Computed values

Formula  System  Theory  Remark  Result
the aqueous cleavage of the Ga-O bond of Ga(OH)2(H2O)-OSi(OH)3 (a cluster model of a silicate of Ga) by HF  3 further explicit waters, etchant at 1 mol/L, a path on which the metal first binds the new group  r2SCAN-D4/SMD//B3LYP-D4  this method missed its lab check; the metal has fewer neighbors than in many solids, so may react far more easily than its film; the metal may hold too few waters; ωB97M-V's barriers on metals are below measured ones; forms with a further bridge, which can be much lower, were left out  effective activation Gibbs energy at 25 °C (maximum rise above the lowest preceding minimum, reactants included) 30.8 kJ mol⁻¹; log10 of the reaction rate per bond in 1/s from the Eyring equation at 25 °C with 1 M etchant 7.4
wet-etch step in which aqueous F⁻ together with NH4⁺ breaks the Ge-Si bond of Ge(SiH3)3-SiH3 (cluster model for SiGe)  3 further explicit waters, etchant at 1 mol/L, its parts already together, an alternative to the lowest path found, direct path with no adduct  PBE0-D3(BJ)/SMD//B3LYP-D4  this method missed its lab check; ωB97M-V's barriers for Ge and SiGe are far above those from measured etch rates  effective activation Gibbs energy at 25 °C (maximum rise above the lowest preceding minimum, reactants included) 200.4 kJ mol⁻¹
the aqueous cleavage of the Zn-O bond of Zn(OH)(H2O)2-OSn(OH)3 (a cluster model of an oxide of In, Ga, Zn or Sn, such as IGZO or ITO) by HF2⁻  3 further explicit waters, etchant at 1 mol/L, an alternative to the lowest path found, a path on which the metal first binds the new group  ωB97M-V/SMD//B3LYP-D4  this method missed its lab check; the metal has fewer neighbors than in many solids, so may react far more easily than its film; the metal may hold too few waters; ωB97M-V's barriers on metals are below measured ones; forms with a further bridge, which can be much lower, were left out  effective activation Gibbs energy at 25 °C (maximum rise above the lowest preceding minimum, reactants included) 42.4 kJ mol⁻¹
Ge-Ge bond oxidation by aqueous H2O2 in wet etching of germanium (modeled as a Ge(GeH3)(OH)F-GeH3 cluster)  3 further explicit waters, etchant at 1 mol/L, multistep oxidation  ωB97M-V/C-PCM//B3LYP-D4  this method missed its lab check; ωB97M-V's barriers for Ge and SiGe are far above those from measured etch rates  effective activation Gibbs energy at 25 °C (maximum rise above the lowest preceding minimum, reactants included) 112.2 kJ mol⁻¹; log10 of the reaction rate per bond in 1/s from the Eyring equation at 25 °C with 1 M etchant -6.9
oxidation by aqueous H2O2 plus F⁻ anion of the Si-Si back bond of SiH(OH)-Si on an edge of an H-capped Si10 cluster ((100) model)  3 further explicit waters, etchant at 1 mol/L, its parts already together, multistep oxidation  ωB97M-V/SMD//B3LYP-D4  this method missed its lab check  effective activation Gibbs energy at 25 °C (maximum rise above the lowest preceding minimum, reactants included) 58.9 kJ mol⁻¹; decadic logarithm of the Eyring–Polanyi rate per bond in s⁻¹ at 25 °C with the pre-formed etchant complex at 1 mol dm⁻³ 2.5
aqueous oxidation of the Si-H bond of SiH3-H by peracetic acid with HF  3 further explicit waters, etchant at 1 mol/L, its parts already together, one-step oxidation  LC-ωPBE-D3(BJ)/SMD//B3LYP-D4  this method missed its lab check  effective activation Gibbs energy at 25 °C (maximum rise above the lowest preceding minimum, reactants included) 154.0 kJ mol⁻¹; decadic logarithm of the Eyring–Polanyi rate per bond in s⁻¹ at 25 °C with the pre-formed etchant complex at 1 mol dm⁻³ -14.2
the aqueous cleavage of the Al-P bond of Al(OH)2(H2O)-PH2 (a cluster model of AlP) by HF  3 further explicit waters, etchant at 1 mol/L, a path on which the metal first binds the new group  DLPNO-CCSD(T)/CBS//B3LYP-D4 plus ωB97M-V/SMD solvation  this method missed its lab check; the metal has fewer neighbors than in many solids, so may react far more easily than its film; the metal may hold too few waters; ωB97M-V's barriers on metals are below measured ones  effective activation Gibbs energy at 25 °C (maximum rise above the lowest preceding minimum, reactants included) 47.9 kJ mol⁻¹; log10 of the reaction rate per bond in 1/s from the Eyring equation at 25 °C with 1 M etchant 4.4
wet-etch step in which aqueous F⁻ breaks the Sc-N bond of the ScN cluster model ScF2(H2O)-NHSc(OH)2(H2O)  3 further explicit waters, etchant at 1 mol/L, a path on which the metal first binds the new group  LC-ωPBE-D3(BJ)/SMD//B3LYP-D4  this method missed its lab check; the metal has fewer neighbors than in many solids, so may react far more easily than its film; the metal may hold too few waters; ωB97M-V's barriers on metals are below measured ones; forms with a further bridge, which can be much lower, were left out  effective activation Gibbs energy at 25 °C (maximum rise above the lowest preceding minimum, reactants included) 50.3 kJ mol⁻¹; log10 of the reaction rate per bond in 1/s from the Eyring equation at 25 °C with 1 M etchant 4.0
the aqueous oxidation of the Ge-Ge bond of GeH2(OH)-GeH3 (a cluster model of germanium) by H2SO5  3 further explicit waters, etchant at 1 mol/L, its parts already together, multistep oxidation  PBE0-D3(BJ)/SMD//B3LYP-D4  this method missed its lab check; B3LYP-D4 and ωB97M-V disagree, so the saddle may be misplaced; ωB97M-V's barriers for Ge and SiGe are far above those from measured etch rates  effective activation Gibbs energy at 25 °C (maximum rise above the lowest preceding minimum, reactants included) 94.2 kJ mol⁻¹; decadic logarithm of the Eyring–Polanyi rate per bond in s⁻¹ at 25 °C with the pre-formed etchant complex at 1 mol dm⁻³ -3.7
H3PO4-mediated aqueous cleavage of the Si-O bond, deposited-SiO2 cluster model Si(OH)3-OC2H5  3 further explicit waters, etchant at 1 mol/L, an alternative to the lowest path found, associative path  r2SCAN-D4/SMD//B3LYP-D4  this method missed its lab check  effective activation Gibbs energy at 25 °C (maximum rise above the lowest preceding minimum, reactants included) 53.4 kJ mol⁻¹
cleavage of the Zn–S bond by HBr in water for the Zn(OH)(H2O)2-SH cluster model of ZnS  3 further explicit waters, etchant at 1 mol/L, its parts already together, an alternative to the lowest path found, a path on which the metal first binds the new group  ωB97M-V/SMD//B3LYP-D4  this method missed its lab check; the metal has fewer neighbors than in many solids, so may react far more easily than its film; the metal may hold too few waters; ωB97M-V's barriers on metals are below measured ones  effective activation Gibbs energy at 25 °C (maximum rise above the lowest preceding minimum, reactants included) 60.6 kJ mol⁻¹
cleavage of the Ge-H bond of GeH2(GeH3)-H (a cluster model of germanium) by HF2⁻ with NH4⁺ in aqueous solution  3 further explicit waters, etchant at 1 mol/L, its parts already together, direct path with no adduct  r2SCAN-D4/SMD//B3LYP-D4  this method missed its lab check; ωB97M-V's barriers for Ge and SiGe are far above those from measured etch rates  effective activation Gibbs energy at 25 °C (maximum rise above the lowest preceding minimum, reactants included) 114.5 kJ mol⁻¹; decadic logarithm of the Eyring–Polanyi rate per bond in s⁻¹ at 25 °C with the pre-formed etchant complex at 1 mol dm⁻³ -7.3
cleavage of the Si–O bond by HF in water for the Si(OH)F2-OSiH3 cluster model of SiO2  no further explicit waters, etchant at 1 mol/L, an alternative to the lowest path found, associative path  r2SCAN-D4/SMD//B3LYP-D4  this method missed its lab check  effective activation Gibbs energy at 25 °C (maximum rise above the lowest preceding minimum, reactants included) 92.9 kJ mol⁻¹
H3O⁺-promoted hydrolysis of the Si–N bond of the Si3N4 model cluster Si(NH2)3-NH2 in water  2 further explicit waters, etchant at 1 mol/L, associative path  ωB97M-V/C-PCM//B3LYP-D4  this method missed its lab check; ωB97M-V's Si-N barriers are far below those from measured etch rates  effective activation Gibbs energy at 25 °C (maximum rise above the lowest preceding minimum, reactants included) 30.4 kJ mol⁻¹; log10 of the reaction rate per bond in 1/s from the Eyring equation at 25 °C with 1 M etchant 7.5
the aqueous oxidation of the Zn-Se bond of Zn(OH)(H2O)2-SeH (a cluster model of ZnSe) by H2O2  3 further explicit waters, etchant at 1 mol/L, multistep oxidation  ωB97M-V/C-PCM//B3LYP-D4  this method missed its lab check; probably too high, as this functional overestimates saddles with a long O-O bond; the metal has fewer neighbors than in many solids, so may react far more easily than its film; the metal may hold too few waters; ωB97M-V's barriers on metals are below measured ones  effective activation Gibbs energy at 25 °C (maximum rise above the lowest preceding minimum, reactants included) 120.9 kJ mol⁻¹; log10 of the reaction rate per bond in 1/s from the Eyring equation at 25 °C with 1 M etchant -8.4
reaction of the HF2⁻ anion with GeH2F–SiH3 (model compound for SiGe) that cleaves the Ge–Si linkage in water  3 further explicit waters, etchant at 1 mol/L, a second alternative to the lowest path found, associative path  ωB97M-V/SMD//B3LYP-D4  this method missed its lab check; rough, as a constrained structure stands in for a saddle; ωB97M-V's barriers for Ge and SiGe are far above those from measured etch rates  effective activation Gibbs energy at 25 °C (maximum rise above the lowest preceding minimum, reactants included) 152.4 kJ mol⁻¹
solution-phase oxidation of the Si-Si linkage of Si(OH)3-Si(OH)3 (a molecular cluster representing silicon) by H2O2 in water  3 further explicit waters, etchant at 1 mol/L, multistep oxidation  LC-ωPBE-D3(BJ)/SMD//B3LYP-D4  this method missed its lab check  effective activation Gibbs energy at 25 °C (maximum rise above the lowest preceding minimum, reactants included) 108.6 kJ mol⁻¹; log10 of the reaction rate per bond in 1/s from the Eyring equation at 25 °C with 1 M etchant -6.2
oxidation of the Ge–Si bond in the SiGe cluster model GeH3-SiH3 by ClO⁻ in water  3 further explicit waters, etchant at 1 mol/L, one-step oxidation  ωB97M-V/SMD//B3LYP-D4  this method missed its lab check; only the oxidant's O transfer was searched, and its Cl transfer may be much faster; ωB97M-V's barriers for Ge and SiGe are far above those from measured etch rates  effective activation Gibbs energy at 25 °C (maximum rise above the lowest preceding minimum, reactants included) 61.9 kJ mol⁻¹; log10 of the reaction rate per bond in 1/s from the Eyring equation at 25 °C with 1 M etchant 1.9; log_10 of the per-bond second-order Eyring rate constant (M⁻¹ s⁻¹) at 25 °C in the dilute limit 1.9
cleavage of the Si-Si linkage in the Si cluster model SiH3-SiH3 by H2O in aqueous solution  4 further explicit waters, in pure water, an alternative to the lowest path found, direct path with no adduct  PBE0-D3(BJ)/SMD//B3LYP-D4  this method missed its lab check  effective activation Gibbs energy at 25 °C (maximum rise above the lowest preceding minimum, reactants included) 129.1 kJ mol⁻¹
Ge-Ge bond cleavage by HF in the germanium cluster model Ge(GeH3)(OH)F-GeH3 in water  3 further explicit waters, etchant at 1 mol/L, an alternative to the lowest path found, associative path  ωB97M-V/C-PCM//B3LYP-D4  this method missed its lab check; ωB97M-V's barriers for Ge and SiGe are far above those from measured etch rates  effective activation Gibbs energy at 25 °C (maximum rise above the lowest preceding minimum, reactants included) 148.6 kJ mol⁻¹
the aqueous cleavage of the Si-O bond of Si(CH3)(OH)2-OSiH3 (a cluster model of a low-k organosilicate) by H3PO4  1 further explicit water, etchant at 1 mol/L, associative path  LC-ωPBE-D3(BJ)/SMD//B3LYP-D4  this method missed its lab check  effective activation Gibbs energy at 25 °C (maximum rise above the lowest preceding minimum, reactants included) 91.4 kJ mol⁻¹; log10 of the reaction rate per bond in 1/s from the Eyring equation at 25 °C with 1 M etchant -3.2
cleavage of the Si–N bond of the silicon nitride cluster model Si(NH2)3-NH2 by H3PO4 in aqueous solution  no further explicit waters, etchant at 1 mol/L, associative path  r2SCAN-D4/SMD//B3LYP-D4  this method missed its lab check; ωB97M-V's Si-N barriers are far below those from measured etch rates  effective activation Gibbs energy at 25 °C (maximum rise above the lowest preceding minimum, reactants included) 37.4 kJ mol⁻¹; log10 of the reaction rate per bond in 1/s from the Eyring equation at 25 °C with 1 M etchant 6.2
Ge–Si bond scission in aqueous GeH2(OH)-SiH3, a molecular model of SiGe, by H2O with the aid of H3PO4  3 further explicit waters, etchant at 1 mol/L, an alternative to the lowest path found, direct path with no adduct  r2SCAN-D4/SMD//B3LYP-D4  this method missed its lab check; ωB97M-V's barriers for Ge and SiGe are far above those from measured etch rates  effective activation Gibbs energy at 25 °C (maximum rise above the lowest preceding minimum, reactants included) 169.9 kJ mol⁻¹
Ge–O scission by HF2⁻(aq) in the Ge(OH)3-OSiH3 cluster representing the oxide of SiGe  2 further explicit waters, etchant at 1 mol/L, associative path  r2SCAN-D4/SMD//B3LYP-D4  this method missed its lab check  effective activation Gibbs energy at 25 °C (maximum rise above the lowest preceding minimum, reactants included) 32.1 kJ mol⁻¹; log10 of the reaction rate per bond in 1/s from the Eyring equation at 25 °C with 1 M etchant 7.2